Calculated properties

tricobalt nitride (Co3N) (space group P6322), dilute limit of Pt doping
functional: r²SCAN
platinum heat of solution: 0.87 eV
solution energy of Pt at the solubility limit: 1.33 eV
change in crystal volume on incorporating a single platinum impurity: 6.1 Å³